Computed values

At the vdW-DF2 level, monoclinic Sc4Mn2Fe2Si3Ge in Pm, #6 ((010) biaxial strain, ε = +3%) shows a DOS near EF (about ±0.4 eV) of 0.907 states/eV per atom, a DOS spin polarization near EF of -5.91 % and a maximum site-projected spin moment of 2.204 Bohr magnetons.
At the TM level, trigonal Zr3CrSe8 in P-3m1, #164 shows a DOS near EF (about ±0.4 eV) of 0.360 states/eV per atom, a DOS spin polarization near EF of 40.63 % and a maximum site-projected spin moment of 2.792 Bohr magnetons.
At the mBEEF level, monoclinic Pd5P in C2/m, #12 shows a DOS near EF (about ±0.4 eV) of 0.576 states/eV per atom.
According to GGA-PBEsol, CrTi2HfC2N2 in Cm (Cm order with 58% unlike pairs) has a DOS near EF (about ±0.4 eV) of 0.275 states/eV per atom, a DOS spin polarization near EF of -13.54 %, a maximum site-projected spin moment of 2.095 Bohr magnetons and a ΔE relative to the Cm ordered structure (29% unlike pairs) of 4.818 meV/atom.
According to r²SCAN, orthorhombic Mn5B6 in Cmmm, #65 (FM state) has a DOS near EF (about ±0.4 eV) of 0.333 states/eV per atom, a DOS spin polarization near EF of 12.99 % and a maximum site-projected spin moment of 2.513 Bohr magnetons.
At the r²SCAN level, Zr3RuSi3 in C2/m shows a DOS near EF (about ±0.4 eV) of 0.456 states/eV per atom.
According to HSE, orthorhombic Sc2Ni2Ge3 in Cmcm, #63 ((001) biaxial strain, ε = -0.5%) has a DOS near EF (about ±0.4 eV) of 0.333 states/eV per atom.
According to vdW-DF, cubic LaAg3O4 in Pm-3n, #223 has a DOS near EF (about ±0.4 eV) of 0.373 states/eV per atom.
At the r²SCAN level, tetragonal ScAu4As2 in P42/mnm, #136 (same cell size and shape as ScCu4As2) shows a DOS near EF (about ±0.4 eV) of 0.274 states/eV per atom.
According to r2SCAN+D3(BJ)-ATM, monoclinic Zr5NbC5 in C2/m, #12 has a DOS near EF (about ±0.4 eV) of 0.313 states/eV per atom.
According to LDA, CdCrRh4Ga2 in P4/mmm (remark: doubtful: the average over energy may be far from the value at the Fermi level itself, and can even change the other way) has a DOS near EF (about ±0.4 eV) of 0.613 states/eV per atom.
At the SCAN level, rhombohedral MoCoSi4 in R-3m, #166 shows a DOS near EF (about ±0.4 eV) of 0.345 states/eV per atom.
According to LDA, ScCu4P2 in P42/mnm has a DOS near EF (about ±0.4 eV) of 0.286 states/eV per atom.
At the HSE level, orthorhombic In3Al3PSb5 in Pmm2, #25 shows a DOS near EF (about ±0.4 eV) of 0.327 states/eV per atom.
According to HSE, MnV5B8 in C2 has a DOS near EF (about ±0.4 eV) of 0.239 states/eV per atom, a DOS spin polarization near EF of -0.07 % and a maximum site-projected spin moment of 3.019 Bohr magnetons.
According to mBEEF, monoclinic CrWCo10 in Cm, #8 (remark: doubtful) has a DOS near EF (about ±0.4 eV) of 0.913 states/eV per atom, a DOS spin polarization near EF of -42.08 % and a maximum site-projected spin moment of 2.218 Bohr magnetons.
According to r²SCAN, cubic Ni2GaS4 in Fd-3m, #227 has a DOS near EF (about ±0.4 eV) of 0.712 states/eV per atom, a GH of 33.46 GPa, a Young's modulus (Voigt–Reuss–Hill average) of 90.75 GPa, an elastic stiffness c11 of 125.5 GPa, an elastic stiffness c12 of 95.01 GPa and an elastic stiffness c44 of 56.21 GPa.
At the HSE level, orthorhombic TaAg6Al5 in Cmmm, #65 shows a DOS near EF (about ±0.4 eV) of 0.301 states/eV per atom.
At the HSE level, trigonal Sn3Si5C6Ge2 in P3m1, #156 ((0001) biaxial strain, ε∥ = +1.6%, ε⊥ = 0) shows a DOS near EF (about ±0.4 eV) of 0.080 states/eV per atom.
According to r²SCAN, tetragonal Ti2VIr2CoAl2 in P-4m2, #115 (P-4m2 atomic arrangement with 100% mixed pairs) has a DOS near EF (about ±0.4 eV) of 0.193 states/eV per atom, a DOS spin polarization near EF of 55.75 % and a maximum site-projected spin moment of 2.206 Bohr magnetons.
According to optB88-vdW, Mo2WVSe5Te3 in Pm (remark: doubtful: the average over energy may be far from the value at the Fermi level itself, and can even change the other way) has a DOS near EF (about ±0.4 eV) of 0.420 states/eV per atom.
At the r²SCAN level, tetragonal Mn8Co10NiPd in I4/mmm, #139 ((001) biaxial strain, ε∥ = +2.4%, ε⊥ = 0) shows a DOS near EF (about ±0.4 eV) of 0.901 states/eV per atom, a DOS spin polarization near EF of 14.93 % and a maximum site-projected spin moment of 3.101 Bohr magnetons.
According to GGA-PBEsol, trigonal SnSi5 in P-3m1, #164 has a DOS near EF (about ±0.4 eV) of 0.227 states/eV per atom.
At the r²SCAN level, NbMo2O6 in P42/mnm (-1.5% biaxial strain in the (100) plane) shows a DOS near EF (about ±0.4 eV) of 0.341 states/eV per atom, an E(ε) − E(0) of 4.742 meV/atom and a half-trace of the in-plane stress tensor (compression negative) of -4.176 GPa.